{"compound": "oxygen vacancy near the a-SiO2/a-InGaZnO4 interface (model 2)", "system": "2.1 Å into the amorphous InGaZnO4 from interface 2, total charge 0, reaction: the O vacancy + H2 → 2 H on its cations", "method": "hybrid DFT (HSE06)", "remark": "one path at one site in one model; the H2 is bound to the site; not checked against measurements", "reverse barrier [eV]": 1.25}
{"compound": "normal In-O bond near the interface of a-Al2O3 on a-InGaZnO4", "system": "3.3 Å into the amorphous InGaZnO4 from interface 2, total charge 0, reaction: In-O + H2 → In-H + H-O", "method": "r2SCAN+rVV10", "remark": "one path at one site in one model; may include a change elsewhere in the stack; the products have a lower arrangement; not checked against measurements", "reverse barrier [eV]": 0.19, "reaction energy (final less initial state) [eV]": 0.81}
{"compound": "adsorbate-free TiN(100)", "system": "reaction HfCl3* → HfCl2* + Cl* (further dissociation; following HfCl4 → HfCl3* + Cl*; the grafted Hf is bonded to one N of the surface), 1.16 nm² surface cell", "method": "rev-vdW-DF2//r2SCAN+rVV10", "remark": "not checked against measurements; a lower path may exist", "reverse barrier [eV]": 0.14}
{"compound": "near-interface O vacancy at Al2O3 on cation-terminated In0.5Ga0.5As(001)", "system": "0.1 Å into the In0.5Ga0.5As from interface 1, the upper cation-terminated (001) face of In0.5Ga0.5As against Al2O3, total charge +2, reaction: H in the O vacancy + H on a nearby anion → the vacancy + H2", "method": "HISS", "remark": "one path at one site in one model; the products have a lower arrangement; not checked against measurements", "reverse barrier [eV]": 0.21, "reaction energy (final less initial state) [eV]": 1.46}
{"compound": "bare rutile TiO2(110)", "system": "ligand transfer O* + CCl4 → O-CCl3* + Cl*, which hands Cl to a top Ti atom (originally bonded to 5 O), 1.15 nm² cell", "method": "HSE06-D3(BJ)//r2SCAN+rVV10", "remark": "not checked against measurements; other bonds change too; sensitive to the slab's thickness; the saddle may be that of another motion", "reverse barrier [eV]": 3.29}
{"compound": "hydroxylated α-cristobalite SiO2(101) with 4.9 single silanols per nm²", "system": "etch step F2(g) → F (near the surface, with no covalent bond to it) + F (on the site's own Si), with none of the surface's bonds parted, where F isn't free, but shares its unpaired electron with O, 2.1 Å away (the first reaction of F2 near the Si-O back bond of (*O)3SiF), 1.63 nm² surface cell", "method": "HSE06-D3(BJ)//r2SCAN+rVV10", "remark": "r2SCAN+rVV10 missed its lab check on barriers; a lower path may exist; a spin crossing wasn't calculated; another bond may react more easily; its electronic state is in doubt", "reverse barrier [eV]": 1.10}
{"compound": "Si(001)-2×1, clean, simulated with four surface dimers per cell", "system": "reaction Ge2H6(g) → GeH3* + GeH3* (dissociative adsorption; the two halves go to facing atoms of two dimer rows) at whichever two nearby dimer atoms give the lowest path (bare Si and bare Si), 1.18 nm² surface cell", "method": "RPBE//r2SCAN+rVV10", "remark": "r2SCAN+rVV10 missed its lab check on barriers; a spin crossing wasn't calculated; a state with two lone dangling bonds may have a lower, spin-polarized form; its electronic state is in doubt", "reverse barrier [eV]": 2.01}
{"compound": "C dangling bond back-bonded to three Si atoms near the interface of SiO2 on the polar faces of 4H-SiC (model 3)", "system": "0.8 Å into the 4H-SiC from interface 2, the C face, (000-1), of 4H-SiC against SiO2, total charge +1, reaction: C-H → bare C + H in a nearby bond", "method": "HISS", "remark": "one path at one site in one model; the bonds that change differ from those named; the same calculation in HSE06 missed its lab check", "reverse barrier [eV]": 0.97}
{"compound": "aminated monoclinic HfO2(001), with 3.8 bridging NH2 and 3.8 bridging OH per nm²", "system": "etch step *Hf + *OH + HF(g) + H2O(g) → *Hf-F + H2O(g) + H2O(g) (HF turning OH into H2O, with H2O as the proton's relay), 1.06 nm² surface cell", "method": "ωB97M-V//r2SCAN+rVV10", "remark": "not checked against measurements; a barrierless path may exist; other bonds change too; the surface is metastable, as it has a lower form", "reverse barrier (from the adsorbed products) [eV]": 1.06, "overall barrier (largest rise from any state to a later one, desorption included) [eV]": 1.63}
{"compound": "an N dangling bond (backed by two Si and one Ga) near the interface of Si3N4 on the polar faces of Al0.25Ga0.75N", "system": "1.1 Å into the amorphous Si3N4 from interface 1, the metal face, (0001), of Al0.25Ga0.75N against Si3N4, total charge 0, reaction: N-H + H′2 → N-H′ + HH′", "method": "RPBE", "remark": "one path at one site in one model; an end point may not be fully relaxed; more than one step, with one saddle converged; not checked against measurements", "reverse barrier [eV]": 1.71}
{"compound": "clean AlN(0001) with a 2×2 Al-adatom reconstruction", "system": "reaction GeH4(g) → GeH3* + H* (dissociative adsorption; GeH3 goes to the Al rest atom and H to the Al adatom) at an adatom and the nearest rest atom (bare Al and bare Al), 1.00 nm² surface cell", "method": "r2SCAN+rVV10", "remark": "this method missed its lab check on barriers; one fragment hasn't reached its own site; other bonds change too; the product isn't quite the equation's", "reverse barrier [eV]": 1.41}
{"compound": "otherwise hydrogen-terminated Si(110) surface", "system": "reaction SiH2CH3* + H* → SiH2* + CH4(g) (elimination from an adsorbed fragment; the group's CH3 leaves with the other site's H) at two bonded surface atoms (Ge-SiH2CH3 and Ge-H), 1.25 nm² supercell", "method": "HSE06-D3(BJ)//r2SCAN+rVV10 with a CCSD(T) cluster correction", "remark": "not checked against measurements; the path's product lies well above the lowest", "reverse barrier (from the adsorbed products) [eV]": 0.88}
{"compound": "a Ga dangling bond (backed by three N) near the interface of Si3N4 on GaN(1-100)", "system": "0.7 Å into the GaN from interface 1, total charge 0, reaction: Ga• + H2 → Ga-H + H", "method": "RPBE", "remark": "one path at one site in one model; the end was held apart, and is no minimum; a doubtful saddle; no saddle lies above both ends; not checked against measurements", "reverse barrier [eV]": 0.00}
{"compound": "otherwise Cl-covered Ge(001)-2×1", "system": "reaction BH3(g) → BH2* + H* (dissociative adsorption) at the two atoms of one dimer (bare Ge and bare Ge), 2.56 nm² cell", "method": "RPBE//r2SCAN+rVV10", "remark": "r2SCAN+rVV10 missed its lab check on barriers; other bonds change too", "reverse barrier [eV]": 0.34}
{"compound": "non-defect O atom near the interface of a-In3GaZn2O8 with an a-HfO2 overlayer", "system": "2.0 Å into the amorphous HfO2 from interface 1, total charge +1, reaction: O-H → H on another O, sought towards the channel's middle", "method": "hybrid DFT (HSE06)", "remark": "one path at one site in one model; a higher saddle may be missing; more than one step, with one saddle converged; the end differs between HSE06 and r2SCAN; not checked against measurements", "reverse barrier [eV]": 0.67}
{"compound": "amorphous InGaZnO4 surface with 6.9 OH nm⁻²", "system": "etch step *In + *OH + HF(g) → *In-F + H2O(g) (HF turning OH into H2O, with its F going to In), 1.16 nm² surface cell", "method": "rev-vdW-DF2//r2SCAN+rVV10", "remark": "not checked against measurements; a higher saddle may lie on the way; one patch of a glass that a learned potential made; the saddle covers only a later part of the step; the saddle covers only part of the step; the surface is metastable, as it has a lower form", "reverse barrier (from the adsorbed products) [eV]": 0.06}